Computed values

formula, symmetry, case, functional, result
tetragonal InTe (101), -, film thickness 11.1 Å, GGA-PBE, mean nearest-neighbour distance 2.905 Å; distance between the top and bottom atomic planes of the slab 9.668 Å; shortest interatomic distance d_min 2.690 Å
monoclinic TiZrN₂O, "Cc, #9", -, GGA-PBE, orientationally averaged effective hole mass (harmonic average) 1.787 mₑ; modulus of rigidity (Hill average) 85.68 GPa; aggregate Young's modulus Y (VRH) 222.7 GPa; polycrystalline Poisson's ratio ν (Hill average) 0.300; longitudinal sound speed in the polycrystalline material 7.622 km/s